{"formula": "O₂ dissociation (O₂* → 2 O*) on Ru(0001) with 1.3 preadsorbed Cp ligands per nm²", "case": "in-plane cell area 1.59 nm²", "xc": "rev-vdW-DF2", "remark": "this method missed its lab check on clean surfaces' barriers; an adsorbed state may be short-lived; it may split as it lands", "energy barrier for the surface reaction from the adsorbed initial state [eV]": 0.01}